We ran DFT-PBEsol on Ga3Al3N4P2 (P3m1) (-4.5% [11-20] uniaxial strain) and found that its volume is 13.2 A^3/atom.
We ran rMS-RPBEl on the hafnium titanium phosphide HfTiP (P-62m) (-1% [11-20] uniaxial strain) and found that its volume is 15.9 A^3/atom.